DFT results

formula & symmetry & functional & remark & formation energy [eV/atom] \\
\hline
Cu3 Ni1 Pt1 & Imm2, #44 & SevenNet-l3i5 (machine-learned potential) & - & -0.05 \\
Au3 Sn1 & Pmmn, #59 & MACE-MPA-0 (machine-learned potential) & - & -0.06 \\
Co2 Mn1 Tl3 & P4/mmm, #123 & vdW-DF-cx & doubtful: it includes the strain energy of another functional's geometry & 0.67 \\
Bi3 Sb1 Te6 & R3m, #160 & rev-vdW-DF2 & - & -0.20 \\